Crystal & Space group & System & Method & Remark & Substitution energy [eV] \\
\hline
Sc3RuAl2 & P4/mmm & Fe substituting for Ru, 1 in 4 & PET-OMat-S (machine-learned potential) & - & 1.09 \\
ordered Sc₀.₆Al₀.₄N & R-3m & point defect S(N) (site 3 of 3), sublattice concentration 1/20 & LDA & doubtful: it includes the strain energy of another functional's geometry & 2.25 \\
La₃NiInS₇ (lanthanum nickel indium sulfide) & P6₃ & point defect Sb(S) (site 1 of 3), sublattice concentration 1/14 & r²SCAN+rVV10 & not the ground state & 4.42 \\
Ba₂AgZn₃Sb₄ (barium silver zinc antimonide) & C222 & point defect Ge(Sb) (site 1 of 3), sublattice concentration 1/12 & HSE06 & - & 0.22 \\
ScHfP₂ (scandium hafnium phosphide) & I4₁/amd & point defect Y(Hf), sublattice concentration 1/8 & HSE06 & - & -0.80 \\
V3Mo5N8 & P-3m1 & S substituting for N (next to 3 Mo and 3 V), 1 in 16 & HSE06 & - & 0.95 \\
Mg₂Hg₄Se₃Te₃ & P1 & point defect Cd(Hg) (site 3 of 4), sublattice concentration 1/12 & BEEF-vdW & doubtful: it includes the strain energy of another functional's geometry & -0.95 \\
MgZn3S2Se2 & P3m1 & As substituting for S (site 2 of 4), 1 in 12 & PBEsol & - & 2.35 \\
Ta2NbMo5 & I4/mmm & Sc substituting for Nb, 1 in 4 & PBEsol & - & 1.00 \\
Zn₆S₃Se₂Te & Cm & point defect Cl(S) (site 2 of 3), sublattice concentration 1/9 & PBEsol & - & 1.46 \\
Cd2HgSe2Te & Imm2 & S substituting for Te, 1 in 5 & r²SCAN+D4 & - & -0.44 \\
double perovskite strontium aluminum tantalate & - & point defect Pb(Ta), sublattice concentration 1/4 & SevenNet-l3i5 (machine-learned potential) & - & 9.42 \\
Cd₅Zn₃S₇Se & P3m1 & point defect Cl(S) (site 5 of 7), sublattice concentration 1/21 & LDA & doubtful: it includes the strain energy of another functional's geometry & 0.91 \\
Fr₂AsCl₅ & I4mm & point defect Br(Cl) (site 2 of 2), sublattice concentration 1/20 & HSE06 & - & 0.28 \\
thortveitite-type scandium pyrogermanate & - & point defect Ti(Ge), sublattice concentration 1/6 & MACE-MPA-0 (machine-learned potential) & - & -4.19 \\
CrIr₃ intermetallic & Pm-3m & point defect Ag(Cr), sublattice concentration 1/8 & MS-PBEl & doubtful: it includes the strain energy of another functional's geometry & 2.87 \\